Crystal	Space group	Case	Method	Remark	Result
SiO₂ on (110)-oriented Si	-	Si atom (bonded to 2 O at 1.62 Å and 2 Si at 2.32 to 2.35 Å; bonded to the added O; 1.0 Å into the Si from the interface) at interstitial O (charge 0; 0.3 Å into the Si from the interface) in a stack	HSE06 ΔSCF	atoms' shifts narrowly missed their lab check; one small model of the interface; the frozen core made Si's shifts 12% too large in test molecules	ΔBE(Si 2p) vs. the interior mean of defect-free Si 1.36 eV
decomposition of adsorbed Mo(N(CH₃)₂)2 to Mo(N(CH₃)₂)* + N(CH₃)₂* on the Si-terminated Mo₅Si₃(110) slab	-	-	harmonic transition-state theory on rev-vdW-DF2	this method missed its lab check on barriers	base-10 logarithm of the forward reaction rate constant in s⁻¹ at 200 °C 8.0; base-10 logarithm of the forward reaction rate constant in s⁻¹ at 300 °C 9.0; base-10 logarithm of the forward reaction rate constant in s⁻¹ at 400 °C 9.8; log10(k_rev/s⁻¹) at 300 °C, per site at unit coverages 4.7
monoclinic hafnium oxide	No. 14	Sc_{Hf}–Hᵢ, charge -1, spin 1/2, about C1 symmetry, nucleus: Hf with 7 O at 2.04 to 2.24 Å, 3.38 Å from the atom with the most spin	HSE06	this charge is never the stable one	site spin magnetisation (Voronoi-cell integration) 0.023 electrons; Ns↑ − Ns↓ in the atom's PAW sphere 0.001 electrons; d contribution to the site's PAW-sphere spin magnetisation 0.022 electrons
Ir_n (n = 6) on a fluorinated α-Al₂O₃(0001) slab with 15.3 bridging F per nm²	-	most stable configuration found, no reaction with the surface	rev-vdW-DF2	the same calculation in r2SCAN+rVV10 missed its lab check	Eb = [n E_adatom/slab − E_cluster/slab − (n − 1) E_slab]/n 4.17 eV; dissociation energy for loss of one atom as an isolated adatom 5.84 eV; formation energy per atom with respect to bulk metal 3.37 eV; Eb = (E_slab + n E_atom − E_cluster/slab)/n 4.34 eV; dissociation energy into adsorbed 4-atom and 2-atom clusters 5.75 eV; dissociation energy into adsorbed 3-atom and 3-atom clusters 7.20 eV
single Ni atom adsorbed at the B step edge (triangular microfacet) of Zr(0001)	-	-	r2SCAN+rVV10	this method missed its lab check on barriers; the adatom is metastable, as it's lower once it enters or rearranges the surface; the slab's magnetism may be an artefact	upper-terrace diffusion barrier (hopping) 0.166 eV; energy barrier for hops parallel to the step, at its lower edge 0.121 eV; E_hop for descent over the step (from the upper edge) 1.346 eV; step-edge (Ehrlich–Schwoebel) barrier for interlayer hopping, descent saddle minus terrace saddle 1.087 eV; step-down diffusion barrier via atomic exchange, relative to the upper-edge site 0.306 eV; Ehrlich-Schwoebel (ES) barrier, exchange mechanism, as descent saddle minus terrace saddle 0.046 eV
polar orthorhombic (Pca21) Hf₀.₅Zr₀.₅O₂ with Ba on 3.12% of the cation sites and compensating vacancies on 1.56% of the O sites	-	uniform cation-plane-crossing switching path through Pbcm (oxygen crosses), (001) film, ε_biax = +2%, one quasirandom Zr₁₆Hf₁₅BaO₆₃ cell	r2SCAN+rVV10	not checked against measurements	ferroelectric switching energy barrier 150.2 meV per formula unit; total energy change on polarization reversal with the dopant configuration frozen 1.0 meV per formula unit; spontaneous polarisation along c, taken as half the switched charge 67.7 μC/cm²
the gas-phase protolysis TiCpCl3 + HI → TiCpCl2I + HCl	-	-	ωB97M-V//ωB97X-D3(BJ)	this method missed its lab check on transition metals' reaction enthalpies	H(products) − H(reactants) at 298 K 10.0 kJ mol⁻¹; ΔrG(100 °C, 1 bar) 12.6 kJ mol⁻¹; ΔrG(200 °C, 1 bar) 13.6 kJ mol⁻¹; ΔrG(300 °C, 1 bar) 14.6 kJ mol⁻¹; ΔrG(400 °C, 1 bar) 15.6 kJ mol⁻¹
amorphous In-Ga oxide (In:Ga = 2:1)	-	O atom (bonded to 3 In and 1 Ga; 3.27 Å from the defect) at an O vacancy (charge 0; the missing O was bonded to 4 In; nearest metals In at 1.6 Å, In at 2.2 Å, In at 2.2 Å, In at 2.6 Å and In at 3.6 Å)	r2SCAN	not checked against measurements; a learned potential made the glass; with the core hole its sign may differ	initial-state chemical shift of the O 1s binding energy from its mean in the defect-free film -0.33 eV; initial-state O 1s core-level binding energy shift relative to the same atom in the defect-free structure -0.04 eV
OH-terminated amorphous SiO₂ (4.1 OH nm⁻²)	-	band of the Si-O stretch of OH bonded to Si (mixed with the motion of the slab's own bonds; the lower in wavenumber of 2 such; 4 modes per cell) at the reacting site before the step O-H* + O-Ru(C5H5)* → (O)2Ru* + CpH (earlier: RuCp2 binds at O-H and loses Cp as CpH), in-plane cell area of 1.5 nm²	rev-vdW-DF2	one small patch, and a learned potential made the glass	avg. bond length (stretching bonds) 1.637 Å
reaction Ru(hfac)2(CO)2(g) + CH3CH2OH(g) → Ru(s) + 2 Hhfac(g) + CH3CHO(g) + 2 CO(g)	-	Hhfac: hexafluoroacetylacetone (enol), hfac: hexafluoroacetylacetonate	r2SCAN+rVV10//rev-vdW-DF2	this method missed its lab check, putting depositions too far uphill	reaction energy without zero-point or thermal corrections 3.27 eV; free energy of reaction, ΔGr, at 200 °C and a partial pressure of 1 bar for each gas 0.50 eV; free energy of reaction, ΔGr, at 300 °C and a partial pressure of 1 bar for each gas -0.02 eV; free energy of reaction, ΔGr, at 400 °C and a partial pressure of 1 bar for each gas -0.53 eV
InGaZnO4	P2/m	Al on Ga's site next to a vacancy of Zn, with its cations ordered, net spin 0 μB at charge 0 and 1 μB at charge -1, in a metastable form at charge 0	DD-r2SCAN	one charge is never the lowest (negative U); may be a broken-symmetry spin state; such values missed their lab check	vertical emission energy for radiative electron capture at charge state 0 1.16 eV; vertical absorption energy for exciting an electron from the defect at charge -1 to the conduction band 3.64 eV; vertical PL energy, valence band hole captured by the defect at q = -1 0.44 eV; vertical photoionization energy for hole emission from charge state 0 2.93 eV
3C-SiC (F-43m) with Mg on 1.56% of the C sites (7.6×10²⁰ cm⁻³)	-	periodic array of neutral dopants, at the undoped r2SCAN lattice, site symmetry 3m, no spin-orbit coupling	HSE06 on r2SCAN geometries	not checked against measurements; another form is close in energy, and other methods may prefer it	calculated mean energy of the second-lowest impurity band in the gap above the valence band edge 1.60 eV; calculated second-lowest in-gap impurity band bottom above the VBM 1.48 eV; calculated top of the second-lowest impurity band in the gap above the valence band edge 1.69 eV; occupation fraction of the 2nd-lowest gap-state impurity band 100 %; percentage of the second-lowest gap impurity band residing on the Mg atom 4 %; Mg-neighbor share of the second-lowest in-gap impurity band 39 %